formula; system; theory; remark; Hill bulk modulus [GPa]; Hill shear modulus [GPa]
aluminum and silicon co-doped monoclinic ZrO2 (P21/c) on 12.5% and 6.25% of cation sites respectively, with 3.12% of O sites vacant for charge compensation; no applied stress, one SQS realization with cell contents Zr26Al4Si2O62; r²SCAN+rVV10; not checked against measurements; 179; 74
polar o-ZrO2 co-doped on the cation sublattice with In (3.12%) and Nb (3.12%); no applied stress, one SQS realization with cell contents Zr30InNbO64; hybrid DFT (HSE06); not checked against measurements; 200; 106